First-principles data

A surface Ni atom (bonded to 6 Al and 4 Ni, and to W of the adsorbate; 0.2 Å below the adsorbate-free surface's top heavy atom) beside reacted WCl6 (split into Cl4W (on Al and Ni) and 2 × Cl (on Al and Ni)) on clean (110)-oriented NiAl surface (adsorption density 1.08 nm⁻²) was studied in r2SCAN on r2SCAN+rVV10 geometries (remark: other products may be lower), where its ground-state QTAIM charge of Ni equals -1.97 e and its Bader charge of Ni with the core hole (hole charge included) equals -1.25 e.
A surface Ni atom (bonded to 4 Si, and to C of the adsorbate; 0.1 Å above the adsorbate-free surface's top heavy atom) beside reacted hexafluorobutadiene (split into C4F5 (on Ni and Si) and F (on Si)) on clean NiSi(010) (Pnma setting, b the shortest axis) (adsorption density 0.89 nm⁻²) was studied in r2SCAN on r2SCAN+rVV10 geometries (remark: the thin slab distorts; the surface is metastable, as it has a lower form; other products may be lower), where its ground-state QTAIM charge of Ni equals -0.29 e and its Bader charge of Ni with the core hole (hole charge included) equals 0.01 e.